DFT results

crystal	symmetry	case	functional	calculated Eg^dir [eV]
C₁₈H₁₀Cl₂O₂Se₂	P1̄	at 2 GPa	HSE06+D3	1.751